Computed values

Crystal  Symmetry  System  Functional  Remark  Result
Ru(dmbd)(CO)3 adsorbed on Ru(10-11)  -  dmbd: 2,3-dimethylbutadiene  optB88-vdW//rev-vdW-DF2  the same calculation in rev-vdW-DF2 missed its lab check; some starts fell apart, so it may be short-lived  adsorption energy E_ads (negative = bound) -4.16 eV; formation energy taking Ru(s), CH4(g), H2O(g) and H2(g) as the reference states 6.70 eV
reaction Mo(C6H6)* + O* → Mo(cyclo[CCHCHCHCHCH])* + OH* on Mo(321)  -  -  harmonic transition-state theory on RPBE//rev-vdW-DF2  the barrier may be far too high, as the path may not begin at the reactant's lowest pose  log10(kf/s⁻¹) at 200 °C, per site at unit coverages 1.1; log10(kf/s⁻¹) at 300 °C, per site at unit coverages 3.2; log10(kf/s⁻¹) at 400 °C, per site at unit coverages 4.7; 300 °C reverse rate constant per site at unit coverages, log10(k/s⁻¹) 5.4
TiCl4 adsorption on GaN(0001) with F coverage of three quarters relative to the top Ga atoms  -  coverage 0.95 per nm², intact  HSE06-D3//r2SCAN+rVV10  not checked against measurements; partly dissociated, with a bond stretched by over 18%; the slab has an unscreened polarization field; a bond of the surface opens  adsorption energy (negative if bound) -2.69 eV
the gas-phase ion-pair formation e⁻ + AlMe3(NHMe2) → AlMe2(NHMe2)⁺ + CH3⁻ + e⁻  -  -  CCSD(T)//ωB97X-D3(BJ)  not checked against measurements  thermochemical threshold at 0 K 8.36 eV
Zr3Al  Pm-3m, no. 221  interstitial nitrogen atom (N_i)  r2SCAN + defect scattering theory  not checked against measurements  dilute-limit defect resistivity per at.% 33.2 μΩ cm per at.%
polar orthorhombic Hf0.5Zr0.5O2 (space group 29) with cation-site Al at 18.8% and compensating O vacancies on 4.69% of the O sublattice  -  stress-free, one quasi-random Hf13Zr13Al6O61 cell, single domain, axis 1 the long one and 3 along the polarization as counted from fluorite  DFT (LDA)  not checked against measurements  elastic constant C44 76 GPa; elastic constant C55 70 GPa; elastic constant C66 81 GPa
a-Al2O3 functionalized with OH at 7.2 groups/nm²  -  Si atom (bonded to 2 H, and to O of the surface) of intact adsorbed SiH2, coverage 0.90 per nm²  PBEsol ΔSCF on r2SCAN+rVV10 geometries  not checked against measurements; one small patch, and a learned potential made the glass; the surface is metastable, as it has a lower form; at best metastable, as a reacted form is lower; a bond of the surface opens  Si 2p3/2 binding energy shift relative to Si bonded to 2 H in gas-phase SiH2 -3.24 eV
bare anatase TiO2(101)  -  ordered monolayer of the phosphonic acid C12H27O3P (R-PO(OH)2 → RPO3H* + H*, R = dodecyl, H* on a surface anion), 3.45 molecules per nm², 2 per cell  rev-vdW-DF2  this kind of calculation missed its lab check  ML thickness (top atom of uncoated substrate to top atom of film, leaving out H) 12.1 Å
monoclinic HfO2(010) between W(110) electrodes with 5.6 more O per nm²  -  Hf atom (bonded to 6 O at 2.01 to 2.30 Å and 1 N at 2.26 Å; bonded to the added N; 2.7 Å into the monoclinic HfO2(010) from the electrode's outer plane) at interstitial N (1.7 Å into the monoclinic HfO2(010) from the electrode's outer plane) in a stack  PBEsol ΔSCF on r2SCAN geometries  atoms' shifts narrowly missed their lab check; one small model of the interface; atoms move off their sites; a final state screened by an electron from the metal, up to 1 eV under the poorly screened one; the oxide's binding energies are probably too high  Hf 4f binding energy relative to gas-phase HfF4 (solid referenced to the Fermi level, gas to the vacuum level) -9.24 eV
pristine W(110)  -  reaction HfCp(NMe2)3 → Hf(C5H5)(NMe2)2* + NMe2* (HfCp(NMe2)3 = (cyclopentadienyl)tris(dimethylamido)hafnium) at a full inhibitor layer of (dimethylamino)trimethylsilane (bound by SiMe3(NMe2) → SiC5H14N* + ½ H2; 2.0 per nm²), 1.48 nm² cell, gas at 10 Pa  transition-state theory on rev-vdW-DF2//r2SCAN+rVV10  not checked against measurements; from a constrained structure, not a true saddle; the final products' energy is unknown; the inhibitors move aside, over an unknown barrier; with estimated vibrations  log10 of the site-normalized net reaction rate in s⁻¹ at 150 °C, with competing channels neglected -35.1; log10 of the site-normalized net reaction rate in s⁻¹ at 250 °C, with competing channels neglected -29.8; log10 of the site-normalized net reaction rate in s⁻¹ at 350 °C, with competing channels neglected -26.1
Ir  Fm-3m, no. 225  suspended (100)-oriented film, 4.04 nm in thickness,, 21 atomic layers, 300 K, current along [011]  PBEsol on rescaled r2SCAN geometries  not checked against measurements; a lower magnetic state may have been missed  ballistic conductance per unit width for a Fermi level shift of -0.2 eV 86.2 G₀/nm; ballistic conductance per unit width for a Fermi level shift of -0.1 eV 87.3 G₀/nm; ballistic conductance per unit width for a Fermi level shift of +0.1 eV 90.8 G₀/nm; ballistic conductance per unit width for a Fermi level shift of +0.2 eV 91.5 G₀/nm
ZrOF + F⁺ + 2e⁻ channel in the electron ionization of gas-phase ZrOF2  -  -  B2GP-PLYP-D3(BJ)//ωB97X-D3(BJ)  not checked against measurements  thermochemical threshold at 0 K 23.83 eV
the aqueous equilibrium [Hf(OH)4(H2O)2] + NH3 ⇌ [Hf(NH3)(OH)4(H2O)] + H2O  -  -  PBE0-D3(BJ)/SMD//B3LYP-D4 with 12 explicit outer waters  not checked against measurements, and ωB97M-V/SMD's mean absolute error on binding constants is 1.8 log units  log Keq at 25 °C 2.1
diamond-cubic Ge  -  nitrogen–fluorine complex (N_Ge–F_i), in its lowest form at each charge  DFT (r2SCAN)  -  Ω_rel at q = 0 -6.5 Å³; minimum dE_f/dε over defect orientations for biaxial tensile strain in the (001) plane, charge state 0 33 meV/%; (dE_f/dε_∥)_max over orientations, (001) biaxial strain, tension positive, q = 0 48 meV/%; strain sensitivity of the defect formation energy under [110] uniaxial tensile stress, signed minimum over orientations (q = 0) -69 meV/%; maximum ∂E_form/∂ε over orientations, uniaxial tension along [110] with lateral relaxation, charge state 0 101 meV/%
the reaction NbI5(g) + 2 SiCl4(g) + 13/2 H2(g) → NbSi2(s) + 8 HCl(g) + 5 HI(g)  -  -  RPBE//rev-vdW-DF2  this method missed its lab check, putting depositions too far uphill  ΔE_rxn (electronic) 6.96 eV; reaction free energy at 200 °C with each gas at 1 bar 4.14 eV; reaction free energy at 300 °C with each gas at 1 bar 3.57 eV; reaction free energy at 400 °C with each gas at 1 bar 3.02 eV
bare Al(111)  -  surface Al atom (bonded to 6 Al, and to Cl and Mo of the adsorbate; 0.3 Å above the adsorbate-free surface's top heavy atom) beside the adsorbed product of the step MoOCl4 → MoOCl3* + Cl*, coverage 0.91 per nm²  PBEsol ΔSCF on r2SCAN+rVV10 geometries  its lab check passed, but had no case like this; the product may have lower forms  BE(Al 2p3/2) relative to the Fermi edge with single-line experimental calibration 73.10 eV; XPS chemical shift of Al 2p3/2 from the substrate component 0.45 eV